Simulation summary

- non-crystalline In–Ga–Zn oxide with [In]:[Ga]:[Zn] = 5:1:6, In atom (with a share of the trapped electrons; neighbours O at 2.16, 2.19 and 2.21 Å; nearest metal Zn at 2.64 Å; 3.49 Å from the defect) at interstitial H (charge -1; as a hydroxyl; nearest metals Zn at 2.4 Å, Zn at 2.5 Å, Zn at 2.5 Å, Ga at 2.7 Å and In at 2.8 Å): r2SCAN meta-GGA (remark: not checked against measurements; a learned potential made the glass; it may ionize in a larger cell; metals trap two of the electrons, and in HSE06 such forms are almost never as stable as charge +1; includes a lasting rearrangement of the glass; without the cell's charged background, about 0.2 eV higher per unit of positive charge; with the core hole its sign may differ) initial-state In 1s binding-energy shift (relative to its element's mean in the defect-free film) 0.22 eV, initial-state In 1s binding-energy shift (relative to the same atom without the defect) 0.36 eV
- non-crystalline In–Ga–Zn oxide with [In]:[Ga]:[Zn] = 1:1:2, In atom (bonded to 6 O; 2.44 Å from the defect) at an O vacancy (charge +2; the missing O was bonded to 2 In and 2 Zn; nearest metals Zn at 2.0 Å, In at 2.4 Å, In at 2.4 Å, Zn at 3.0 Å and Ga at 3.4 Å): r2SCAN meta-GGA (remark: not checked against measurements; a learned potential made the glass; includes a lasting rearrangement of the glass; without the cell's charged background, about 0.2 eV higher per unit of positive charge; with the core hole its sign may differ) initial-state In 1s binding-energy shift (relative to its element's mean in the defect-free film) 0.71 eV, initial-state In 1s binding-energy shift (relative to the same atom without the defect) 0.31 eV